DFT results

RPBE on rescaled rev-vdW-DF2 geometries run on atomic S on the Si-terminated PtSi(011) surface, axes b < a < c, 1.3 S atoms/nm², most stable site (remark: the same calculation in rev-vdW-DF2 missed its lab check on pure metals) finished: adsorption energy (S taken from gaseous H2S minus H2, negative if exothermic) = -0.61 eV
rev-vdW-DF2 on r2SCAN+rVV10 geometries run on one H₂ molecule on free-standing monolayer H-phase MoS₂ with a seven-atom vacancy of one Mo and its six S neighbours (remark: r2SCAN+rVV10 missed its lab check on the few such cases measured; the molecule can also react with the sheet) finished: adsorption energy (in its physisorption well, negative if bound) = -0.060 eV
r2SCAN+rVV10 on rescaled rev-vdW-DF2 geometries run on atomic B on the Si-terminated hexagonal MoSi2(10-11) surface, 1.4 B atoms/nm², most stable site (remark: the same calculation in rev-vdW-DF2 missed its lab check on pure metals) finished: adsorption energy (B taken from gaseous BH3 minus 3/2 H2, negative if exothermic) = -0.92 eV
RPBE on rescaled rev-vdW-DF2 geometries run on atomic F on the Ru/Si-terminated CsCl-type RuSi(110) surface, 1.4 F atoms/nm², most stable site (remark: the same calculation in rev-vdW-DF2 missed its lab check on pure metals) finished: adsorption energy (F taken from gaseous HF minus ½ H2, negative if exothermic) = -0.72 eV
r2SCAN+rVV10 on rescaled rev-vdW-DF2 geometries run on surface-bound S atom on a slab of CoSi₂(110) with Co and Si in the top layer, 1.2 S atoms/nm², most stable site (remark: the same calculation in rev-vdW-DF2 missed its lab check on pure metals) finished: adsorption energy (S taken from gaseous H2S minus H2, negative if exothermic) = -1.34 eV
BEEF-vdW on rescaled rev-vdW-DF2 geometries run on atomic C adsorbate on the Ti(0001) slab, 1.9 C atoms/nm², most stable site (remark: the same calculation in rev-vdW-DF2 missed its lab check on pure metals; magnetic, but relaxed without spin) finished: adsorption energy (C taken from gaseous CH4 minus 2 H2, negative if exothermic) = 0.56 eV
rev-vdW-DF2//r2SCAN+rVV10 run on H-passivated GaN(0001̄), reaction GaH(g) → GaH* (adsorption of a growth species), H on three top atoms in four, 1.05 nm² cell (remark: not checked against measurements) finished: adsorption energy (negative if bound) = -1.33 eV
RPBE-D3(0) on r2SCAN+rVV10 geometries run on isolated HF molecule on unsupported graphene perforated by a one-ring, six-atom pore (remark: r2SCAN+rVV10 missed its lab check on the few such cases measured; the molecule can also react with the sheet) finished: adsorption energy (in its physisorption well, negative if bound) = -0.230 eV